DFT results

Crystal	System	Theory	Remark	Result
amorphous In-Ga-Zn oxide (In:Ga:Zn = 5:1:3)	Ga atom (bonded to 5 O; 3.05 Å from the defect) at interstitial H (charge -1; as a hydroxyl; nearest metals Zn at 2.5 Å, Zn at 2.8 Å, In at 2.8 Å, In at 2.8 Å and Zn at 2.8 Å)	r²SCAN	such values missed their lab check; a learned potential made the glass; it may ionize in a larger cell; metals trap two of the electrons, and in HSE06 such forms are almost never as stable as charge +1; includes a lasting rearrangement of the glass	C_Q(⁷¹Ga) -14.0 MHz; quadrupole asymmetry parameter η 0.72
amorphous Ga-Zn oxide (Ga:Zn = 2:1)	Ga atom (bonded to 4 O; 3.07 Å from the defect) at an O vacancy (charge +2; the missing O was bonded to 2 Ga and 1 Zn; nearest metals Zn at 1.7 Å, Ga at 2.2 Å, Ga at 2.6 Å, Ga at 3.1 Å and Zn at 3.1 Å)	r²SCAN	such values missed their lab check; a learned potential made the glass; includes a lasting rearrangement of the glass	C_Q(⁷¹Ga) -11.8 MHz; quadrupole asymmetry parameter η 0.82
amorphous Ga-Zn-O with Ga:Zn = 5:1	Ga atom (bonded to 4 O; 2.81 Å from the defect) at an O vacancy (charge 0; the missing O was bonded to 2 Ga and 1 Zn; nearest metals Ga at 1.4 Å, Ga at 1.6 Å, Zn at 2.3 Å, Ga at 2.8 Å and Ga at 3.2 Å)	LAK on r2SCAN geometries	such values missed their lab check; a learned potential made the glass	C_Q(⁷¹Ga) 24.1 MHz
amorphous Ga2O3	Ga atom (bonded to 5 O; to 6 O without the defect; 2.64 Å from the defect) at interstitial H (charge +1; as a hydroxyl; nearest metals Ga at 2.3 Å, Ga at 2.6 Å, Ga at 2.7 Å, Ga at 2.7 Å and Ga at 2.9 Å)	r²SCAN	such values missed their lab check; a learned potential made the glass	C_Q(⁷¹Ga) -19.1 MHz; quadrupole asymmetry parameter η 0.66
amorphous In-Ga oxide (In:Ga = 1:2)	Ga atom (bonded to 4 O; to 5 O without the defect; 2.49 Å from the defect) at interstitial H (charge -1; as a hydroxyl; nearest metals Ga at 2.3 Å, Ga at 2.5 Å, Ga at 2.5 Å, Ga at 2.6 Å and In at 3.0 Å)	HSE06 on r2SCAN geometries	such values missed their lab check; a learned potential made the glass; metals trap two of the electrons, and in HSE06 such forms are almost never as stable as charge +1; includes a lasting rearrangement of the glass	C_Q(⁷¹Ga) 21.9 MHz
amorphous Ga-Zn oxide (Ga:Zn = 1:1)	Ga atom (bonded to 5 O at 1.88 to 2.18 Å), defect-free, quenched sample 3	r²SCAN	such values missed their lab check; a learned potential made the glass	C_Q(⁷¹Ga) 31.0 MHz; quadrupole asymmetry parameter η 0.03
amorphous phase of In-Ga-Zn-O with 2:1:3 cation stoichiometry	Ga atom (bonded to 4 O; 3.24 Å from the defect) at interstitial H (charge +1; as a hydroxyl; nearest metals In at 2.7 Å, In at 2.8 Å, Zn at 2.8 Å, Zn at 2.8 Å and Ga at 3.1 Å)	r²SCAN	such values missed their lab check; a learned potential made the glass; includes a lasting rearrangement of the glass	C_Q(⁷¹Ga) -16.2 MHz; quadrupole asymmetry parameter η 0.40
amorphous In-Ga-Zn oxide (In:Ga:Zn = 2:3:1)	Ga atom (bonded to 4 O; 3.59 Å from the defect) at an O vacancy holding one H (charge -1; as H on metal; the missing O was bonded to 3 In and 1 Ga; nearest metals Ga at 2.0 Å, In at 2.3 Å, In at 2.3 Å, In at 2.4 Å and Ga at 2.8 Å)	LAK on r2SCAN geometries	such values missed their lab check; a learned potential made the glass; it may ionize in a larger cell; metals trap two of the electrons, and in HSE06 such forms are almost never as stable as charge +1; includes a lasting rearrangement of the glass	C_Q(⁷¹Ga) -7.7 MHz
amorphous phase of In-Ga-Zn-O with 1:3:6 cation stoichiometry	Ga atom (bonded to 4 O; 3.40 Å from the defect) at an O vacancy holding one H (charge -1; as H on metal; the missing O was bonded to 2 Ga and 2 Zn; nearest metals Zn at 1.8 Å, Zn at 2.2 Å, Ga at 2.7 Å, Ga at 3.1 Å and Ga at 3.4 Å)	r²SCAN	such values missed their lab check; a learned potential made the glass; it may ionize in a larger cell; metals trap two of the electrons, and in HSE06 such forms are almost never as stable as charge +1	C_Q(⁷¹Ga) -20.7 MHz; quadrupole asymmetry parameter η 0.32
amorphous In-Ga-Zn oxide (In:Ga:Zn = 3:2:1)	Ga atom (bonded to 4 O at 1.82 to 1.89 Å) (the lower in coupling of 2 such), defect-free, quenched sample 5	r²SCAN	such values missed their lab check; a learned potential made the glass	C_Q(⁷¹Ga) -20.5 MHz; quadrupole asymmetry parameter η 0.04
amorphous In-Ga-O with In:Ga = 2:1	Ga atom (bonded to 4 O; 3.33 Å from the defect) at interstitial H (charge -1; as H on metal; nearest metals In at 1.9 Å, In at 1.9 Å, Ga at 2.3 Å, In at 3.2 Å and Ga at 3.3 Å)	r²SCAN	such values missed their lab check; a learned potential made the glass; usually not the lowest form at this charge	C_Q(⁷¹Ga) 24.7 MHz; quadrupole asymmetry parameter η 0.42
amorphous In-Ga-O with In:Ga = 1:1	Ga atom (bonded to 5 O; 3.43 Å from the defect) at interstitial H (charge -1; as a hydroxyl; nearest metals Ga at 2.4 Å, In at 2.5 Å, In at 2.6 Å, Ga at 3.1 Å and In at 3.2 Å)	r²SCAN	such values missed their lab check; a learned potential made the glass; metals trap two of the electrons, and in HSE06 such forms are almost never as stable as charge +1; includes a lasting rearrangement of the glass	C_Q(⁷¹Ga) 7.6 MHz; quadrupole asymmetry parameter η 0.88